Computed values

HSE06 predicts that MnAlB [C2/m, No. 12] (+3.6% equibiaxial strain in (001), other strain components zero) has a calculated direct gap E_g,dir of 0.993 eV, an elastic strain energy of 37.55 meV per atom and a mean in-plane stress σ_∥ (positive = tensile) of 15.09 GPa.